DFT results

According to PBEsol, CsSrCl3 (P4/mbm) has an elastic constant C44 of 7.60 GPa, a Poisson's ratio (Hill average) of 0.315, a longitudinal speed of sound in a polycrystal of 3.353 km/s, a transverse speed of sound in a polycrystal of 1.741 km/s and an elastic Debye temperature of 178.8 K.